DFT results

We ran RPBE//rev-vdW-DF2 on the reaction CHCHCC* → C2H2* + C2* on Al/Cu-terminated η2-CuAl(001) (axes b < c < a) (remark: not checked against measurements) and found that its ΔE_rxn (species adsorbed separately) is 0.51 eV. We ran r2SCAN+rVV10 on the reaction CH3* + H* → CH2* + H2(g) (elimination from an adsorbed fragment; the group's H leaves with the other site's H) at the two atoms of one dimer (Si-CH3 and Si-H) on otherwise H-covered 3C-SiC(001)-2×1 (lateral cell area of 1.52 nm²) (remark: not checked against measurements) and found that its ΔEr to the adsorbed product state, prior to desorption is 3.31 eV. We ran rev-vdW-DF2 on the reaction CH3C(CH)CH3* → CH3CCH3* + CH* on Mo/Si-terminated tetragonal MoSi2(110) (remark: not checked against measurements) and found that its ΔE_rxn (species adsorbed separately) is -0.47 eV. We ran r2SCAN+rVV10 on the reaction In-O + HBr → In-Br + H-O of one molecule with one In-O bond in In2O3 with an amorphous structure (on average for 3 bonds taken as representative) (remark: this method missed its lab check on reaction energies; a learned potential made the glass; the search is unsure in glasses with a metal; many such bonds gave no path; at some sites the attacked bond doesn't fully break; at some sites the energy may include a settling of the glass; at some sites the gap nearly closes, so one determinant may be unreliable) and found that its E(product) − E(empty glass) − E(free molecule) is 1.37 eV. When AlHF2_ads → AlHF_ads + F_ads on aluminum-terminated NiAl(100) is calculated with rev-vdW-DF2 (remark: this method puts whole depositions too far uphill), the ΔE_rxn (species adsorbed separately) is -0.05 eV. When the reaction CH3OH* → CH3* + OH* on Ru(10-15) precovered with 8.9 CO per nm² (1.35 nm² cell) is calculated with rev-vdW-DF2 (remark: not checked against measurements; the layer rearranges into a higher form than its reference, and a lower one may exist; the search may have missed a lower arrangement of the layer), the ΔE_rxn (species adsorbed separately) is -0.51 eV. We ran r2SCAN+rVV10 on the ligand transfer O* + PCl3 → O-PCl2* + Cl*, which hands Cl to a top Y atom (originally bonded to 5 O) on adsorbate-free Y2O3(111) (bixbyite) (A = 1.94 nm² per surface cell) (remark: not checked against measurements; the ligand ends on another atom) and found that its product energy with respect to the separated reactants is -3.71 eV and its E_rxn at the lowest-energy site found, separated reactants → product is -4.17 eV. We ran rev-vdW-DF2//r2SCAN+rVV10 on the etch step (*Ge)3GeBr + HF(g) → (*Ge)2GeBrF + *GeH (HF breaking the Ge-Ge back bond) on (111) surface of germanium with every outermost atom terminated by a single bromine atom (1.25 nm² slab model) (remark: not checked against measurements; other bonds change too; the product probably lies well above its usual form) and found that its energy of reaction (infinitely separated reactants to product) is 1.53 eV. We ran HSE06-D3(BJ)//r2SCAN+rVV10 with a ωB97M-V cluster correction on the etch step H(g) → H (on its neighbour Si), with the surface's Ge-Si parted (the first reaction of H• near the Ge-Si dimer bond of (*Si)2(*SiF)GeF) on Si0.5Ge0.5(100)-(2×1) with one F per dimer atom (near the site: one Si atom starts bonded to F at 1.59, Ge at 2.38, Ge at 2.39, Ge at 2.46 Å, 1.22 nm² cell) (remark: not checked against measurements; its electronic state is in doubt; one random arrangement of the alloy) and found that its product energy with respect to the separated reactants is -1.33 eV. We ran RPBE//rev-vdW-DF2 on the reaction AlH2(dmap)* → AlH(dmap)* + H* on Al-terminated Ni2Al3(10-11) (dmap: 1-dimethylamino-2-propoxide) (remark: this method puts whole depositions too far uphill) and found that its ΔE_rxn (species adsorbed separately) is 0.02 eV. We ran RPBE//rev-vdW-DF2 on cyclo[CH(O)CHCHCHCHCH]_ad + O_ad → cyclo[CCHCH(O)CHCHCH]_ad + OH_ad on the (110) surface of W (remark: not checked against measurements) and found that its ΔE_rxn (species adsorbed separately) is 0.81 eV. When the formation of HCO* and H* from HCHO* on the Rh(111) slab with Cp preadsorbed at a surface density of 1.9 nm⁻² (lateral cell area: 1.57 nm²) is calculated with rev-vdW-DF2 (remark: not checked against measurements), the ΔE_rxn (species adsorbed separately) is -0.55 eV. When the splitting of surface-bound Si2H6 into 2 surface-bound SiH3 fragments on iridium(111) with a pre-existing chlorine coverage of 7.8 atoms per nm² (lateral cell area: 1.03 nm²) is calculated with rev-vdW-DF2 (remark: not checked against measurements; the layer rearranges into a higher form than its reference, and a lower one may exist; a pose with a barely broken bond is lower; an adsorbed state may be short-lived; it may split as it lands; a bond is so stretched that an adsorbate may be little more than its pieces; the search may have missed a lower arrangement of the layer), the ΔE_rxn (species adsorbed separately) is -2.26 eV. We ran RPBE//rev-vdW-DF2 on the reaction BH3* + I* → BH2* + HI* on Mo(110) precovered with 6.2 I per nm² (lateral cell area: 1.12 nm²) (remark: not checked against measurements) and found that its ΔE_rxn (species adsorbed separately) is 1.69 eV. When the ligand transfer F* + HBr → Br* + HF, which hands Br to a top Ca atom (originally bonded to 7 F) on CaF2(111) (A = 1.52 nm² per surface cell) is calculated with ωB97M-V//r2SCAN+rVV10 (remark: not checked against measurements), the overall reaction energy, separated reactants to separated products is -0.28 eV, the reaction energy with products still adsorbed, relative to the separated reactants is -0.61 eV and the desorption energy (E_des) of the gas-phase product is 0.33 eV. When the reaction HfCp(NH)Cl2* → Hf(HCl)CpNCl* on Hf/N-terminated HfN(100) is calculated with RPBE//rev-vdW-DF2 (remark: this method puts whole depositions too far uphill), the ΔE_rxn (species adsorbed separately) is 3.20 eV. We ran RPBE//rev-vdW-DF2 on the reaction Cu(P(CH3)3)(Cp)* + H* → Cu(P(CH3)3)* + CpH* on Al/Cu-terminated θ-CuAl2(101) (remark: this method puts whole depositions too far uphill; a bond is so stretched that an adsorbate may be little more than its pieces) and found that its ΔE_rxn (species adsorbed separately) is -0.42 eV. We ran PBE0-D3(BJ) on r2SCAN+rVV10 geometries on the reaction Si-O + HCl → Si-Cl + H-O of one molecule with one Si-O bond in BPSG dielectric containing three boron and two phosphorus atoms per 14 silicon atoms (represented by Si28B6P4O75) (breaking one 1.6 Å bond picked to give a low-energy product, where the target Si has 4 bonds to O and the outgoing O has 1 to B and 1 to Si, meeting at 140°) (remark: the same calculation in r2SCAN+rVV10 missed its lab check on reaction energies; the glass is a bond-switching model) and found that its E(product) − E(empty glass) − E(free molecule) is -0.27 eV. When the reaction SiH2I2* → SiHI2* + H* on Si-terminated Mo3Si(110) precovered with 3.7 PF3 per nm² (1.35 nm² cell) is calculated with rev-vdW-DF2 (remark: not checked against measurements; the layer rearranges into a higher form than its reference, and a lower one may exist; an adsorbed state may be short-lived), the ΔE_rxn (species adsorbed separately) is -0.33 eV. We ran r2SCAN+rVV10 on the reaction O-H* + O-Ti(OtBu)3* → (O)2Ti(OtBu)2* + tBuOH (later ligand exchange; following O-H* + Ti(OtBu)4 → O-Ti(OtBu)3* + tBuOH; the grafted Ti is bonded to one O and one OH of the surface) on hydroxylated anatase TiO2(001) surface with a terminal OH density of 4.7 nm⁻² (lateral cell area of 1.28 nm²) (remark: not checked against measurements) and found that its overall reaction energy, products separated is 1.59 eV, its ΔE_rxn (separated products, best site found) is 0.64 eV, its ΔEr to the adsorbed product state, prior to desorption is 0.16 eV and its E_des of the gaseous product is 1.43 eV. When Al(C2H5)2Cl* → Al(C2H5)Cl* + C2H5* on aluminum-terminated D0₂₃-phase ZrAl3(110) is calculated with optB88-vdW//rev-vdW-DF2 (remark: this method puts whole depositions too far uphill), the ΔE_rxn (species adsorbed separately) is -0.07 eV. We ran RPBE//rev-vdW-DF2 on the dissociation of Ta(CH3O)4(NH)* into Ta(CH3O)4N* and H* on N-terminated ε-TaN(10-11) (remark: this method puts whole depositions too far uphill) and found that its ΔE_rxn (species adsorbed separately) is -1.15 eV. We ran rev-vdW-DF2 on the reaction PtHF5* → PtF5* + H* on Pt(111) (remark: this method puts whole depositions too far uphill) and found that its ΔE_rxn (species adsorbed separately) is -0.18 eV. When the etch step (*Si)(*SiH)SiBr2 + Br(g) → Si-Br-Si, with the radical bridging the two atoms whose bond has parted (Br• breaking the Si-Si chain bond; once the site has reacted with 1 HBr) on mono-H-terminated Si(110), one H per top-layer Si (A = 1.25 nm² per surface cell) is calculated with r2SCAN+rVV10 (remark: not checked against measurements; other bonds change too; without the halogen atom's spin-orbit coupling), the product energy with respect to the separated reactants is -1.43 eV.